Computed values

compound	symmetry	theory	volume per atom [Å3/atom]
tetragonal Ti2MnCoIr2Ga2	P-4m2, No. 115	DFT (r2SCAN)	14.0